* amorphous 4:1:1 indium-gallium-zinc oxide, In atom (bonded to 5 O; 3.85 Å from the defect) at interstitial H (charge -1; as H on metal; nearest metals In at 1.9 Å, In at 2.1 Å, In at 2.9 Å, In at 3.0 Å and Zn at 3.4 Å): r2SCAN (remark: such values missed their lab check, which had only other elements; a learned potential made the glass; usually not the lowest form at this charge) C_Q (e²qQ/h) of ¹¹⁵In -140 MHz, asymmetry η<sub>Q</sub> of the quadrupole coupling tensor 0.66
* amorphous In-Ga oxide (In:Ga = 1:1), In atom (bonded to 6 O; 3.77 Å from the defect) at interstitial H (charge +1; as a hydroxyl; nearest metals Ga at 2.5 Å, Ga at 2.6 Å, In at 2.7 Å, In at 3.0 Å and In at 3.0 Å): LAK on r2SCAN geometries (remark: such values missed their lab check, which had only other elements; a learned potential made the glass) C_Q (e²qQ/h) of ¹¹⁵In 304 MHz
* a-InGaO (In:Ga = 2:1), In atom (neighbours O at 2.07, 2.13, 2.19, 2.20 and 2.25 Å; H at 1.85 Å; nearest metal In at 3.13 Å; 1.85 Å from the defect) at interstitial H (charge -1; as H on metal; nearest metals In at 1.9 Å, Ga at 2.4 Å, In at 2.6 Å, Ga at 2.9 Å and In at 3.0 Å): HSE06 on r2SCAN geometries (remark: such values missed their lab check, which had only other elements; a learned potential made the glass; usually not the lowest form at this charge) C_Q (e²qQ/h) of ¹¹⁵In -127 MHz, asymmetry η<sub>Q</sub> of the quadrupole coupling tensor 0.52
* amorphous-phase InGaZnO<sub>4</sub>, In atom (bonded to 5 O at 2.03 to 2.24 Å), quenched structure 3, no defects: HSE06 on r2SCAN geometries (remark: such values missed their lab check, which had only other elements; a learned potential made the glass) C_Q (e²qQ/h) of ¹¹⁵In -298 MHz
* amorphous 1:1:2 indium-gallium-zinc oxide, In atom (neighbours O at 2.07, 2.08, 2.25 and 2.26 Å; H at 1.71 Å; nearest metal Zn at 2.96 Å; 1.71 Å from the defect) at an O vacancy holding two H (charge 0; as two H on metals; the missing O was bonded to 2 In and 2 Zn; nearest metals Zn at 2.1 Å, Zn at 2.2 Å, In at 2.2 Å, In at 2.5 Å and Zn at 3.5 Å): r2SCAN (remark: such values missed their lab check, which had only other elements; a learned potential made the glass; the sign means little, as η is near 1) C_Q (e²qQ/h) of ¹¹⁵In 278 MHz, asymmetry η<sub>Q</sub> of the quadrupole coupling tensor 0.98
* amorphous 4:2:3 indium-gallium-zinc oxide, In atom (with a share of the trapped electrons; neighbours O at 2.12, 2.15, 2.19, 2.36 and 2.42 Å; nearest metal Zn at 2.78 Å; 4.71 Å from the defect) at interstitial H (charge -1; as a hydroxyl; nearest metals Ga at 2.3 Å, Zn at 2.5 Å, Zn at 2.5 Å, Zn at 2.5 Å and Ga at 2.6 Å): r2SCAN (remark: such values missed their lab check, which had only other elements; a learned potential made the glass; it may ionize in a larger cell; metals trap two of the electrons, and in HSE06 such forms are almost never as stable as charge +1; the sign means little, as η is near 1) C_Q (e²qQ/h) of ¹¹⁵In -97 MHz, asymmetry η<sub>Q</sub> of the quadrupole coupling tensor 0.95
* a-InZnO (In:Zn = 2:1), In atom (bonded to 6 O; 3.43 Å from the defect) at an O vacancy holding one H (charge +1; as H on metal; the missing O was bonded to 3 In and 1 Zn; nearest metals Zn at 1.8 Å, In at 2.1 Å, In at 2.3 Å, In at 2.6 Å and In at 3.4 Å): r2SCAN (remark: such values missed their lab check, which had only other elements; a learned potential made the glass) C_Q (e²qQ/h) of ¹¹⁵In -100 MHz, asymmetry η<sub>Q</sub> of the quadrupole coupling tensor 0.85
* amorphous 10:1:1 indium-gallium-zinc oxide, In atom (bonded to 4 O; 2.94 Å from the defect) at interstitial H (charge +1; as a hydroxyl; nearest metals In at 2.5 Å, In at 2.7 Å, Zn at 2.7 Å, In at 2.9 Å and In at 3.1 Å): HSE06 on r2SCAN geometries (remark: such values missed their lab check, which had only other elements; a learned potential made the glass) C_Q (e²qQ/h) of ¹¹⁵In -75 MHz